YPd<sub>2</sub>P<sub>2</sub> (P4/mmm) | r2SCAN-L | cell volume per atom 17 A^3/atom
SrMgGa<sub>4</sub> (P6/mmm) | hybrid DFT (HSE06) | N(E) within ~0.2 eV of E<sub>F</sub> 0.356 states/eV per atom
AlBN<sub>2</sub> (Pm), (100) in-plane biaxial strain of +1.5%, no out-of-plane cell relaxation | HSEsol | calculated E<sub>g</sub> 2.6 eV
Cu<sub>2</sub>CrBr<sub>6</sub> (R-3), in the Cu<sub>2</sub>MoBr<sub>6</sub> lattice | rVV10+SOC | calculated E<sub>g</sub> 0.0 eV
In<sub>3</sub>AsSb<sub>2</sub> (P3m1) | DFT (LDA) | N(E) within ~0.2 eV of E<sub>F</sub> 0.044 states/eV per atom
Al7P5Sb2 (R3m) | PET-MAD-S 1.6 (machine-learned potential) | softest optical mode frequency at q = 0 (negative if unstable) 37.42 cm-1
Ta<sub>3</sub>Co (P4/mmm) | DFT (r2SCAN) | cell volume per atom 16 A^3/atom
Au<sub>2</sub>MgSiS<sub>4</sub> (Pmn2<sub>1</sub>) | DFT-PBEsol | Hill shear modulus 15.61 GPa | E<sub>Hill</sub> 41.32 GPa | Poisson's ratio ν<sub>H</sub> in the Hill approximation 0.323 | longitudinal wave speed c<sub>L</sub> in a polycrystal 3.230 km/s | aggregate shear-wave velocity V<sub>S</sub> 1.651 km/s
Pd<sub>2</sub>FeAu (P4/mmm) | hybrid DFT (HSE06) (remark: doubtful: it relaxed to a cell whose proportions differ from the given one's by over 8%) | cell volume per atom 15 A^3/atom
CaInGe (P3m1) | DFT (r2SCAN) | N(E) within ~0.2 eV of E<sub>F</sub> 0.356 states/eV per atom | mean Fermi velocity ⟨v<sub>F</sub>⟩ 6.264 10⁵ m/s | direction-averaged Drude plasma frequency 3.958 eV | ab-plane unscreened plasma frequency 3.667 eV | Drude ħω_p (c-axis component) 4.482 eV | orientation-averaged ρλ product 21.28 10⁻¹⁶ Ω m²
Ga<sub>4</sub>AlBN<sub>6</sub> (R3) | DFT-PBEsol | elastic constant C<sub>13</sub> 104.5 GPa | elastic constant C<sub>33</sub> 406.6 GPa | elastic constant C<sub>44</sub> 111.2 GPa | Poisson's ratio ν<sub>H</sub> in the Hill approximation 0.251 | empirical Vickers hardness estimate 18.81 GPa | longitudinal wave speed c<sub>L</sub> in a polycrystal 8.287 km/s
NaLiSe (F-43m) | rSCAN | cell volume per atom 22 A^3/atom
LiZrPtGa (F-43m) | PET-OMat-S (machine-learned potential) | Hill shear modulus 61.46 GPa | E<sub>Hill</sub> 158.9 GPa | elastic constant C<sub>11</sub> 174.8 GPa | elastic constant C<sub>12</sub> 104.6 GPa | elastic constant C<sub>44</sub> 89.47 GPa | Poisson's ratio ν<sub>H</sub> in the Hill approximation 0.293
L21 VCo<sub>2</sub>Ga | PBEsol+DMFT | long-time d-shell moment in the paramagnet (maximum over sites) 0.577 Bohr magnetons | maximum short-time (τ = 0) d-shell moment 1.830 Bohr magnetons | quasiparticle mass enhancement 2.012
hR24-WB<sub>3</sub> | SevenNet-0 (machine-learned potential) | Hill shear modulus 117.1 GPa | E<sub>Hill</sub> 309.2 GPa | elastic constant C<sub>11</sub> 493.4 GPa | elastic constant C<sub>12</sub> 240.9 GPa | elastic constant C<sub>13</sub> 197.8 GPa | elastic constant C<sub>33</sub> 364.9 GPa
Ti<sub>3</sub>Mo<sub>3</sub>RhCu (R3) | DFT (LDA) | calculated E<sub>g</sub> 0.0 eV
zinc-blende BP (F-43m), ε<sub>biax</sub> = -2% in the (110) plane | DFT (r2SCAN) | strain energy 13.93 meV/atom | average in-plane stress (tensile positive) -9.717 GPa
SrHe<sub>2</sub>TiF<sub>6</sub> (Fm-3m) | r2SCAN+D3(BJ) (remark: doubtful) | electron effective mass 5.27 m_e
Li<sub>3</sub>P (Pm-3n) | hybrid DFT (HSE06) | calculated lowest direct bandgap 1.760 eV
IrSbP (P2<sub>1</sub>/c) | SevenNet-0 (machine-learned potential) (remark: without LO-TO splitting) | highest-frequency Γ mode without LO–TO splitting 354 cm-1
Al5As2Sb3 (R3m) | MACE-MPA-0 (machine-learned potential) | softest optical mode frequency at q = 0 (negative if unstable) 38.56 cm-1
RbTaF<sub>6</sub> (Fm-3m) | vdW-DF-C09 (remark: without LO-TO splitting) | highest-frequency Γ mode without LO–TO splitting 701 cm-1
HfCoZn (Cmcm) | r2SCAN+rVV10 | ΔE<sub>f</sub> -0.3 eV per atom
Mg<sub>2</sub>Sc<sub>2</sub>Ni (Fmmm) | SOGGA11 | N(E) within ~0.4 eV of E<sub>F</sub> 0.733 states/eV per atom
TiTa<sub>2</sub>Mo (P4/mmm) | PET-MAD-S 1.6 (machine-learned potential) | Hill shear modulus 57.37 GPa | E<sub>Hill</sub> 151.9 GPa | elastic constant C<sub>11</sub> 225.2 GPa | elastic constant C<sub>12</sub> 100.9 GPa | elastic constant C<sub>13</sub> 116.2 GPa | elastic constant C<sub>33</sub> 178.5 GPa
BaTeSe<sub>2</sub> (P4mm), ε<sub>biax</sub> = -1% in the (001) plane | WC (remark: doubtful: the k-points may have missed a band edge, or a crossing of bands) | N(E) within ~0.2 eV of E<sub>F</sub> 0.019 states/eV per atom
NiCu<sub>3</sub>Ag<sub>2</sub> (P-3m1) | DFT-PBEsol | cell volume per atom 13 A^3/atom
Ga<sub>3</sub>Al<sub>3</sub>TeSe<sub>2</sub>S<sub>3</sub> (P31m) | r2SCAN+rVV10 | energy relative to the composition-weighted average of GaAlTeS and GaAlSeS in their P3m1 forms -1.357 meV/atom
MgAgCl<sub>3</sub> (P-31m), ε<sub>biax</sub> = +1.2% in the (11-20) plane | hybrid DFT (HSE06) | calculated lowest direct bandgap 4.648 eV
LiTaIrAl (F-43m) | r2SCAN+D3(BJ) | calculated lowest direct bandgap 1.593 eV
BaCuSi<sub>2</sub> (R-3m) | DFT-PBEsol | compression modulus 71 GPa
In<sub>2</sub>AlNP<sub>2</sub> (P3m1) | hybrid DFT (HSE06) | Hill shear modulus 42.17 GPa | E<sub>Hill</sub> 109.4 GPa | elastic constant C<sub>11</sub> 151.3 GPa | elastic constant C<sub>12</sub> 57.48 GPa | elastic constant C<sub>13</sub> 51.58 GPa | elastic constant C<sub>33</sub> 189.7 GPa